DFT results

[GGA-PBEsol] ordered InSb0.2P0.2As0.6 in P1, no. 1: E_mix (ref. In5P2As3 and In5Sb2As3, both C2) = 4.392 meV atom⁻¹
[GGA-PBEsol] HfC, (001) surface slab, about 12 Å thick, with V for the outermost Hf: work function φ = 4.53 eV
[GGA-PBEsol] MoTaN2 in P3m1, no. 156, (11-20)-oriented surface, 6.1 Å film: specific surface energy = 1.40 J m⁻²
[DFT-LDA] ordered Mg0.375Zn0.625Se0.75Te0.25 in P1, no. 1: electron band mass = 0.12 mₑ
[r²SCAN0] ordered Ga0.75Al0.25As in P3m1, no. 156, neutral Ga-on-Al antisite (Ga_Al), 32-atom cell: calculated widest gap in the density of states around EF = 2.363 eV, calculated energy of the lowest unoccupied state relative to the highest occupied state = 2.363 eV; vs observed: Ga0.75Al0.25As (alloy, F-43m): band gap = 1.81 eV (film, 300 K, direct, reflectivity)
[rev-vdW-DF2] CdI2-type GeI2 in P-3m1, sheet, 2 layers: energy of cleavage = 0.22 J m⁻²
[PBE+D3(BJ)] W2S3Se in Pm: atomic volume = 18.1 Å³/atom
[GGA-PBEsol] PtNiGeSi in Pm, no. 6: calculated bandgap = 0.00 eV